{"compound": "PtNiAl₃", "space_group": "P3m1", "method": "DFT (PBEsol)", "density of electronic states g(E) within roughly 0.2 eV on either side of the Fermi level [states/eV per atom]": 0.212, "VRH shear modulus G [GPa]": 83.79, "isotropic Young's modulus in the Voigt–Reuss–Hill (VRH) scheme [GPa]": 212.2, "C11 [GPa]": 246.6, "C12 [GPa]": 98.75, "C13 [GPa]": 92.08}
{"compound": "LaPdGa3", "space_group": "I-4m2", "system": "(100) surface, 4.2 Å film", "method": "DFT (PBE)", "remark": "doubtful: it includes the strain energy of another functional's geometry", "γ_surf [J m⁻²]": 1.04}
{"compound": "WAl4", "space_group": "I4/m", "method": "DFT (PBE)", "a-axis length [Å]": 6.562, "lattice constant c [Å]": 3.580}
{"compound": "ZrTiSe₂Te₂", "space_group": "Pm", "system": "As_Se center (next to 2 Ti and 1 Zr), 1 in every 8 substituted", "method": "PBE+D3(BJ)", "a-axis length [Å]": 6.209, "b-axis lattice constant [Å]": 3.685, "lattice constant c [Å]": 6.379, "mean dopant–neighbour distance over the 3 closest atoms [Å]": 2.556, "change in cell volume per atom [%]": -0.839}